Calculated properties

1. CuTa (#221), atoms initially in the CsCl-type arrangement: DFT (PBEsol) (remark: doubtful: it includes the strain energy of another functional's geometry) energy relative to the CuPt-type phase -85.28 meV per atom
2. CuNi (#221): vdW-DF-C09 (remark: doubtful: it includes the strain energy of another functional's geometry) energy relative to the CuPt-type phase 74.96 meV per atom
3. NiFe (Pm-3m): EAM (force field) energy relative to the CuPt-type phase -109.4 meV per atom
4. ZrHf (#221): SevenNet-l3i5 (machine-learned potential) energy relative to the CuPt-type phase 69.26 meV per atom